{"compound": "(Al, F)-codoped Hf0.5Zr0.5O2 in the antipolar Pbca structure (12.5% cation and 6.25% anion substitution, respectively)", "system": "stress-free, Hf14Zr14Al4O60F4 SQS supercell, one configuration", "method": "r²SCAN+rVV10", "unit-cell volume per cation site [Å3]": 32.83}
{"compound": "polar o-HfO2 with 3.12% of the cations replaced by Sr and 1.56% of the O sites left vacant as compensation", "system": "(001) film with εxx = εyy = 0% in the film plane, one Hf31SrO63 SQS supercell, homogeneous reversal via space group Pbcm, O atoms traversing the cation planes", "method": "r²SCAN+rVV10", "VTS per cation [Å3]": 32.68, "calculated energy band gap (at the transition state) [eV]": 3.88}
{"compound": "Al,F-codoped polar orthorhombic ZrO2 (Pca2₁) with Al on 12.5% of cation sites and F on 6.25% of anion sites", "system": "0 GPa, one Zr28Al4O60F4 quasirandom supercell, spatially uniform +P to −P switching, tetragonal pathway", "method": "r²SCAN+rVV10", "remark": "the polar phase is strongly distorted; a more distorted form of the stress-free polar phase is lower", "VTS per cation [Å3]": 33.80, "calculated energy band gap (at the transition state) [eV]": 4.54}
{"compound": "gadolinium–silicon co-doped tetragonal ZrO2 (P42/nmc), on 12.5% and 6.25% of cation sites respectively, with 3.12% of O sites vacant as compensation", "system": "stress-free, Zr26Gd4Si2O62 SQS supercell, one configuration", "method": "r²SCAN+rVV10", "remark": "the tetragonal cell is distorted, and is tetragonal only on average", "unit-cell volume per cation site [Å3]": 33.92}
{"compound": "polar orthorhombic (Pca21) ZrO2 with La on 6.25% of the cation sites and compensating vacancies on 1.56% of the O sites", "system": "stress-free, one quasi-random Zr30La2O63 cell, uniform polarization reversal through the tetragonal structure", "method": "r²SCAN+rVV10", "VTS per cation [Å3]": 34.64, "calculated energy band gap (at the transition state) [eV]": 3.86}
{"compound": "antipolar orthorhombic (Pbca) ZrO2 with Si on 6.25% of the cation sites", "system": "clamped to the polar phase's (001) plane at -3% biaxial strain, in its own lowest orientation, one quasi-random Zr30Si2O64 cell", "method": "r²SCAN+rVV10", "unit-cell volume per cation site [Å3]": 33.05, "σin-plane, mean (+ tensile, − compressive) [GPa]": -1.8}
{"compound": "polar o-Hf0.5Zr0.5O2 co-doped on the cation sublattice with Ga (3.12%) and Ta (3.12%)", "system": "stress-free, Hf15Zr15GaTaO64 SQS supercell, one configuration", "method": "r²SCAN+rVV10", "unit-cell volume per cation site [Å3]": 33.34, "average polar anion displacement relative to the fluorite structure [Å]": 0.276}
{"compound": "tetragonal (P42/nmc) Hf0.5Zr0.5O2 with La on 6.25% of the cation sites, compensating vacancies on 1.56% of the O sites and uncompensated vacancies on 3.12% of the O sites", "system": "stress-free, one quasi-random Hf15Zr15La2O61 cell", "method": "r²SCAN+rVV10", "remark": "the tetragonal cell is distorted, and is tetragonal only on average", "unit-cell volume per cation site [Å3]": 33.88}
{"compound": "polar o-Hf0.5Zr0.5O2 with 6.25% of the cations replaced by La and 1.56% of the O sites left vacant as compensation", "system": "(111) film, in-plane biaxial strain -1%, a single quasi-random Hf15Zr15La2O63 configuration, best (lowest) unconstrained path found for reversing P in 32 f.u.", "method": "r²SCAN+rVV10", "VTS per cation [Å3]": 33.56, "calculated energy band gap (at the transition state) [eV]": 4.12}
{"compound": "wurtzite Al0.67Sc0.33N carrying Mg on the cation sublattice at 8.33% site occupancy and O on the anion sublattice at 8.33% site occupancy", "system": "stress-free, Al28Sc16Mg4N44O4 SQS supercell, one configuration", "method": "r²SCAN+rVV10", "unit-cell volume per cation site [Å3]": 23.20, "c/a lattice parameter ratio": 1.502, "average internal structural parameter u": 0.4028}
{"compound": "polar Pca2₁ phase of Hf0.5Zr0.5O2 with 6.25 cat.% Ti", "system": "(111) growth plane, +2% biaxial strain, disorder represented by a single quasi-random Hf15Zr15Ti2O64 supercell", "method": "r²SCAN+rVV10", "unit-cell volume per cation site [Å3]": 34.03, "average polar anion displacement relative to the fluorite structure [Å]": 0.246, "σin-plane, mean (+ tensile, − compressive) [GPa]": 5.6}
{"compound": "t-phase HfO2 (P42/nmc) with 3.12% Mg (cation-site basis) and 1.56% compensating O vacancies (O-site basis)", "system": "Hf31MgO63 SQS supercell, one configuration, matched to the polar phase's (111) plane at +1% biaxial strain, own lowest-energy orientation", "method": "r²SCAN+rVV10", "remark": "the tetragonal cell is distorted, and is tetragonal only on average", "unit-cell volume per cation site [Å3]": 33.22, "σin-plane, mean (+ tensile, − compressive) [GPa]": 1.6}
{"compound": "(Ca, Ta)-codoped w-AlN with Ca on 8.33% and Ta on 4.17% of cation sites", "system": "fully relaxed, one Al42Ca4Ta2N48 SQS, uniform switching through the layered hexagonal (P6_3/mmc) structure", "method": "r²SCAN+rVV10", "VTS per cation [Å3]": 20.81, "axial ratio c/a at the transition state": 1.281, "calculated energy band gap (at the transition state) [eV]": 2.09}
{"compound": "antipolar orthorhombic (Pbca) ZrO2 with Y on 12.5% of the cation sites and compensating vacancies on 3.12% of the O sites, with the dopants filling adjacent cation planes in turn, normal to the polar phase's a axis", "system": "stress-free, Zr28Y4O62 cell", "method": "r²SCAN+rVV10", "unit-cell volume per cation site [Å3]": 34.37}
{"compound": "polar o-ZrO2 with 6.25% of the cations replaced by Lu and 1.56% of the O sites left vacant as compensation", "system": "0 GPa, one Zr30Lu2O63 quasirandom supercell, spatially uniform +P to −P switching, tetragonal pathway", "method": "r²SCAN+rVV10", "VTS per cation [Å3]": 34.11, "calculated energy band gap (at the transition state) [eV]": 4.12}
{"compound": "polar o-HfO2 with 6.25% of the cations replaced by Mn and 3.12% of the O sites left vacant as compensation", "system": "zero external stress, single Hf30Mn2O62 SQS cell, lowest-lying free (unconstrained) switching path found, 32-f.u. cell", "method": "r²SCAN+rVV10", "VTS per cation [Å3]": 32.89, "calculated energy band gap (at the transition state) [eV]": 2.17}
{"compound": "tetragonal (P42/nmc) Hf0.5Zr0.5O2 with Sc on 12.5% of the cation sites and compensating vacancies on 3.12% of the O sites", "system": "stress-free, one quasi-random Hf14Zr14Sc4O62 cell", "method": "r²SCAN+rVV10", "unit-cell volume per cation site [Å3]": 32.87}
{"compound": "wurtzite GaN with B on 4.17% of the cation sites", "system": "(0001) film at 0% biaxial strain, one quasi-random Ga46B2N48 cell", "method": "r²SCAN+rVV10", "unit-cell volume per cation site [Å3]": 22.07, "c/a lattice parameter ratio": 1.629, "average internal structural parameter u": 0.3766, "σin-plane, mean (+ tensile, − compressive) [GPa]": -0.1}
{"compound": "polar o-ZrO2 with 6.25% of the cations replaced by Gd and 1.56% of the O sites left vacant as compensation", "system": "(111) growth plane, +2% biaxial strain, disorder represented by a single quasi-random Zr30Gd2O63 supercell", "method": "r²SCAN+rVV10", "unit-cell volume per cation site [Å3]": 35.17, "average polar anion displacement relative to the fluorite structure [Å]": 0.233, "σin-plane, mean (+ tensile, − compressive) [GPa]": 6.2}
{"compound": "polar o-ZrO2 with 3.12% of the cations replaced by Ca and 1.56% of the O sites left vacant as compensation", "system": "(111) growth plane, +3% biaxial strain, disorder represented by a single quasi-random Zr31CaO63 supercell", "method": "r²SCAN+rVV10", "unit-cell volume per cation site [Å3]": 35.10, "average polar anion displacement relative to the fluorite structure [Å]": 0.223, "σin-plane, mean (+ tensile, − compressive) [GPa]": 7.6}
{"compound": "ferroelectric orthorhombic (Pca2_1) Hf0.5Zr0.5O2 with 3.12% uncompensated oxygen vacancies (per O site)", "system": "at zero stress, one Hf16Zr16O62 SQS realization, spatially uniform switching, roles of polar and spacer layers exchanged", "method": "r²SCAN+rVV10", "VTS per cation [Å3]": 33.45, "calculated energy band gap (at the transition state) [eV]": 1.38}
{"compound": "Pca2_1 HfO2:Ca with 3.12% Ca on the cation sublattice and 1.56% compensating plus 1.56% uncompensated V_O on the O sublattice", "system": "at zero stress, one Hf31CaO62 SQS realization, spatially uniform switching, roles of polar and spacer layers exchanged", "method": "r²SCAN+rVV10", "VTS per cation [Å3]": 33.18, "calculated energy band gap (at the transition state) [eV]": 1.84}
{"compound": "tetragonal (P42/nmc) ZrO2 with Zn on 3.12% of the cation sites and compensating vacancies on 1.56% of the O sites", "system": "clamped to the polar phase's (111) plane at -2% biaxial strain, in its own lowest orientation, one quasi-random Zr31ZnO63 cell", "method": "r²SCAN+rVV10", "unit-cell volume per cation site [Å3]": 33.34, "σin-plane, mean (+ tensile, − compressive) [GPa]": -2.7}
{"compound": "rock salt Ga0.75Sc0.25N with In on 12.5% of the cation sites", "system": "stress-free, one quasi-random Ga30Sc12In6N48 cell", "method": "r²SCAN+rVV10", "unit-cell volume per cation site [Å3]": 20.58}
{"compound": "yttrium-doped AlN, hexagonal BN-like polymorph with planarity enforced, 16.7% cation-site doping", "system": "in-plane lattice fixed to that of wurtzite (0001) at +1% biaxial strain, one Al40Y8N48 special quasirandom structure", "method": "r²SCAN+rVV10", "unit-cell volume per cation site [Å3]": 21.10, "c/a lattice parameter ratio": 1.412, "σin-plane, mean (+ tensile, − compressive) [GPa]": -19.6}
{"compound": "wurtzite-structure GaN with 12.5% of its cation sites occupied by B", "system": "fully relaxed, one Ga42B6N48 SQS, uniform switching through the layered hexagonal (P6_3/mmc) structure", "method": "r²SCAN+rVV10", "VTS per cation [Å3]": 21.92, "axial ratio c/a at the transition state": 1.598, "calculated energy band gap (at the transition state) [eV]": 2.30}
{"compound": "lutetium-doped GaN, hexagonal BN-like polymorph with planarity enforced, 16.7% cation-site doping", "system": "in-plane lattice fixed to that of wurtzite (0001) at 0% biaxial strain, one Ga40Lu8N48 special quasirandom structure", "method": "r²SCAN+rVV10", "unit-cell volume per cation site [Å3]": 23.30, "c/a lattice parameter ratio": 1.546, "σin-plane, mean (+ tensile, − compressive) [GPa]": -17.7}
{"compound": "Pca21-phase Hf0.5Zr0.5O2 doped with 3.12% La and 3.12% Sc (cation-site basis) and containing 1.56% compensating O vacancies (O-site basis)", "system": "unstressed, one Hf15Zr15LaScO63 SQS, uniform polarization inversion, SA-type oxygen displacement across the cation planes, Pbcm structure on the path", "method": "r²SCAN+rVV10", "VTS per cation [Å3]": 33.02, "calculated energy band gap (at the transition state) [eV]": 3.87}
{"compound": "polar o-ZrO2 with 3.12% of the cations replaced by Ba and 1.56% of the O sites left vacant as compensation", "system": "Zr31BaO63 SQS (one configuration), (111) film strained biaxially by -1%, collective polarization reversal with role reversal of polar and spacer layers", "method": "r²SCAN+rVV10", "VTS per cation [Å3]": 34.18, "calculated energy band gap (at the transition state) [eV]": 4.26}
{"compound": "polar Pca2₁ phase of Hf0.5Zr0.5O2 with 6.25 cat.% Ce", "system": "Hf15Zr15Ce2O64 SQS supercell, one configuration, matched to the polar phase's (001) plane at 0% biaxial strain, own lowest-energy orientation", "method": "r²SCAN+rVV10", "unit-cell volume per cation site [Å3]": 33.99, "σin-plane, mean (+ tensile, − compressive) [GPa]": 0.0}
{"compound": "gallium-doped Al0.75Sc0.25N, hexagonal BN-like polymorph with planarity enforced, 8.33% cation-site doping", "system": "in-plane lattice fixed to that of wurtzite (0001) at +3% biaxial strain, one Al32Sc12Ga4N48 special quasirandom structure", "method": "r²SCAN+rVV10", "unit-cell volume per cation site [Å3]": 20.87, "c/a lattice parameter ratio": 1.317, "σin-plane, mean (+ tensile, − compressive) [GPa]": -10.3}
{"compound": "polar orthorhombic (Pca21) ZrO2 with Sc on 3.12% of the cation sites and F on 1.56% of the anion sites", "system": "stress-free, one quasi-random Zr31ScO63F cell, lowest unconstrained path found for polarization reversal in 32 formula units", "method": "r²SCAN+rVV10", "VTS per cation [Å3]": 33.94, "calculated energy band gap (at the transition state) [eV]": 4.65}